ZrSnS4 (P2/m), sheet, 3 layers / DFT-HSE06 / calculated energy band gap: 1.0 eV